PBEsol on HSE06 bands + SOC predicts that SnSi2 [I-4m2] has a p-type carrier mobility at 300 K (orientational average) of 3855 cm²/Vs, a hole mobility in the ab plane at 300 K of 4055 cm²/Vs and a μ<sub>h</sub> (strain-plane average, 300 K) of 4055 cm²/Vs. PET-MAD-S 1.6 (machine-learned potential) predicts that Zr₃MoCN₃ [Amm2] has a minimum optical phonon frequency ω<sub>min</sub> at the Γ point (imaginary modes negative) of 72.73 cm^-1. r²SCAN gives Ta2NbGa2 [P4/mbm] a cell volume per atom of 16.5 Å^3/atom. r²SCAN gives Ni3In [Pm-3m] a cell volume per atom of 12.7 Å^3/atom.